crystal; system; functional; remark; result
gas-phase reaction [AlCl2(NMe2)]2 → 2 AlCl2(NMe2); -; ωB97M-V//PBE0-D3(BJ); not checked against measurements; "enthalpy change of dissociation at 298 K 277.0 kJ/mol; Gibbs free energy change of the reaction at 298 K and 1 bar 213 kJ/mol; Gibbs free energy change of the reaction at 500 K and 1 bar 169 kJ/mol; Gibbs free energy change of the reaction at 700 K and 1 bar 127 kJ/mol"
gas-phase reaction [SnH2]2 → 2 SnH2; -; CCSD(T)//PBE0-D3(BJ); not checked against measurements; enthalpy change of dissociation at 298 K 152.4 kJ/mol
gas-phase reaction [GaMe2(NEtMe)]2 → 2 GaMe2(NEtMe); -; r2SCAN-D4//PBE0-D3(BJ); not checked against measurements; enthalpy change of dissociation at 298 K 183.8 kJ/mol
gas-phase reaction [SnBr2]2 → 2 SnBr2; -; PBE0-D3(BJ); -; "enthalpy change of dissociation at 298 K 109.5 kJ/mol; reaction entropy at a temperature of 298 K and a pressure of 1 bar 174 J/(mol K)"
gas-phase reaction [ZnCl(NMe2)]2 → 2 ZnCl(NMe2); -; CCSD(T)//PBE0-D3(BJ); not checked against measurements; enthalpy change of dissociation at 298 K 194.2 kJ/mol
gas-phase reaction Ti2I8 → 2 TiI4; -; r2SCAN+rVV10//PBE0-D3(BJ); not checked against measurements; ΔH_d at 298 K (dissociation) 14.0 kJ/mol
gas-phase reaction [CdCl2]2 → 2 CdCl2; -; PBE0-D3(BJ); not checked against measurements; "enthalpy change of dissociation at 298 K 88.6 kJ/mol; reaction entropy at a temperature of 298 K and a pressure of 1 bar 129 J/(mol K)"
gas-phase reaction Mo2O4F4 → 2 MoO2F2; -; r2SCAN+rVV10//PBE0-D3(BJ); not checked against measurements; ΔH_d at 298 K (dissociation) 51.2 kJ/mol
the gas-phase reaction [Sc(tBu)3]2 → 2 Sc(tBu)3; -; ωB97M-V//PBE0-D3(BJ); "not checked against measurements; the functionals disagree widely; a species has a lower, rearranged form"; "enthalpy change of dissociation at 298 K 131.4 kJ/mol; Gibbs free energy change of the reaction at 298 K and 1 bar 56 kJ/mol; Gibbs free energy change of the reaction at 500 K and 1 bar 7 kJ/mol; Gibbs free energy change of the reaction at 700 K and 1 bar -41 kJ/mol"
gas-phase reaction [InCl2(NH2)]2 → 2 InCl2(NH2); -; ωB97M-V//PBE0-D3(BJ); not checked against measurements; "enthalpy change of dissociation at 298 K 240.3 kJ/mol; Gibbs free energy change of the reaction at 298 K and 1 bar 175 kJ/mol; Gibbs free energy change of the reaction at 500 K and 1 bar 128 kJ/mol; Gibbs free energy change of the reaction at 700 K and 1 bar 80 kJ/mol"
gas-phase reaction [Pb(NH2)2]2 → 2 Pb(NH2)2; -; r2SCAN-D4//PBE0-D3(BJ); not checked against measurements; enthalpy change of dissociation at 298 K 152.4 kJ/mol
gas-phase reaction [GaBr]2 → 2 GaBr; -; CCSD(T)//PBE0-D3(BJ); -; enthalpy change of dissociation at 298 K 59.5 kJ/mol
gas-phase reaction [Zn(OEt)2]2 → 2 Zn(OEt)2; -; PBE0-D3(BJ); not checked against measurements; "enthalpy change of dissociation at 298 K 165.0 kJ/mol; reaction entropy at a temperature of 298 K and a pressure of 1 bar 191 J/(mol K)"
gas-phase reaction [InH]2 → 2 InH; -; ωB97M-V//PBE0-D3(BJ); not checked against measurements; "enthalpy change of dissociation at 298 K 108.0 kJ/mol; Gibbs free energy change of the reaction at 298 K and 1 bar 71 kJ/mol; Gibbs free energy change of the reaction at 500 K and 1 bar 46 kJ/mol; Gibbs free energy change of the reaction at 700 K and 1 bar 22 kJ/mol"
gas-phase reaction [Be(OEt)2]2 → 2 Be(OEt)2; -; r2SCAN-D4//PBE0-D3(BJ); not checked against measurements; enthalpy change of dissociation at 298 K 238.7 kJ/mol
gas-phase reaction [Zn(Me-amd)2]2 → 2 Zn(Me-amd)2; Me-amd: N,N'-dimethylacetamidinato; ωB97M-V//PBE0-D3(BJ); not checked against measurements; "enthalpy change of dissociation at 298 K 139.0 kJ/mol; Gibbs free energy change of the reaction at 298 K and 1 bar 66 kJ/mol; Gibbs free energy change of the reaction at 500 K and 1 bar 17 kJ/mol; Gibbs free energy change of the reaction at 700 K and 1 bar -32 kJ/mol"
gas-phase reaction [MoH4]2 → 2 MoH4; -; r2SCAN-D4//PBE0-D3(BJ); not checked against measurements; enthalpy change of dissociation at 298 K 220.8 kJ/mol
gas-phase reaction [GaMe2(OEt)]2 → 2 GaMe2(OEt); -; PBE0-D3(BJ); not checked against measurements; "enthalpy change of dissociation at 298 K 183.9 kJ/mol; reaction entropy at a temperature of 298 K and a pressure of 1 bar 216 J/(mol K)"
gas-phase reaction [CoBr2]2 → 2 CoBr2; -; ωB97M(2)//PBE0-D3(BJ); "not checked against measurements; a ground state's spin is unsure"; enthalpy change of dissociation at 298 K 123.9 kJ/mol
gas-phase reaction [Li(NEtMe)]2 → 2 Li(NEtMe); -; CCSD(T)//PBE0-D3(BJ); not checked against measurements; enthalpy change of dissociation at 298 K 226.3 kJ/mol
gas-phase reaction [Ga(SH)3]2 → 2 Ga(SH)3; -; CCSD(T)//PBE0-D3(BJ); not checked against measurements; enthalpy change of dissociation at 298 K 89.3 kJ/mol
gas-phase reaction [Nb(NH2)5]2 → 2 Nb(NH2)5; -; ωB97M(2)//PBE0-D3(BJ); not checked against measurements; enthalpy change of dissociation at 298 K 132.1 kJ/mol
the gas-phase reaction [GaMe2(OH)]2 → 2 GaMe2(OH); -; ωB97M-V//PBE0-D3(BJ); not checked against measurements; "enthalpy change of dissociation at 298 K 176.4 kJ/mol; Gibbs free energy change of the reaction at 298 K and 1 bar 114 kJ/mol; Gibbs free energy change of the reaction at 500 K and 1 bar 71 kJ/mol; Gibbs free energy change of the reaction at 700 K and 1 bar 29 kJ/mol"
the gas-phase reaction [In(NEt2)]2 → 2 In(NEt2); -; r2SCAN-D4//PBE0-D3(BJ); not checked against measurements; enthalpy change of dissociation at 298 K 102.6 kJ/mol
the gas-phase reaction [VBr4]2 → 2 VBr4; -; ωB97M-V//PBE0-D3(BJ); "not checked against measurements; a ground state's spin is unsure; the dimer is a loose pair"; "enthalpy change of dissociation at 298 K 13.3 kJ/mol; Gibbs free energy change of the reaction at 298 K and 1 bar -37 kJ/mol; Gibbs free energy change of the reaction at 500 K and 1 bar -76 kJ/mol; Gibbs free energy change of the reaction at 700 K and 1 bar -116 kJ/mol"
gas-phase reaction [BMe2I]2 → 2 BMe2I; -; ωB97M-V//PBE0-D3(BJ); not checked against measurements; "enthalpy change of dissociation at 298 K 3.3 kJ/mol; Gibbs free energy change of the reaction at 298 K and 1 bar -59 kJ/mol; Gibbs free energy change of the reaction at 500 K and 1 bar -100 kJ/mol; Gibbs free energy change of the reaction at 700 K and 1 bar -140 kJ/mol"
the gas-phase reaction Mo3F15 → 3 MoF5; -; ωB97M-V//PBE0-D3(BJ); "not checked against measurements; spin-contaminated; a ground state's spin is unsure"; ΔH_d at 298 K (dissociation) 243.9 kJ/mol
gas-phase reaction Ti2Cl8 → 2 TiCl4; -; RPBE//PBE0-D3(BJ); not checked against measurements; ΔH_d at 298 K (dissociation) -16.8 kJ/mol
gas-phase reaction [GaMe2(SH)]2 → 2 GaMe2(SH); -; CCSD(T)//PBE0-D3(BJ); not checked against measurements; enthalpy change of dissociation at 298 K 121.2 kJ/mol
the gas-phase reaction [BH2Et]2 → 2 BH2Et; -; r2SCAN-D4//PBE0-D3(BJ); not checked against measurements; enthalpy change of dissociation at 298 K 146.6 kJ/mol
the gas-phase reaction [BiBr3]2 → 2 BiBr3; -; r2SCAN-D4//PBE0-D3(BJ); not checked against measurements; enthalpy change of dissociation at 298 K 41.8 kJ/mol
the gas-phase reaction [Sc(OEt)3]2 → 2 Sc(OEt)3; -; ωB97M-V//PBE0-D3(BJ); not checked against measurements; "enthalpy change of dissociation at 298 K 270.2 kJ/mol; Gibbs free energy change of the reaction at 298 K and 1 bar 192 kJ/mol; Gibbs free energy change of the reaction at 500 K and 1 bar 136 kJ/mol; Gibbs free energy change of the reaction at 700 K and 1 bar 81 kJ/mol"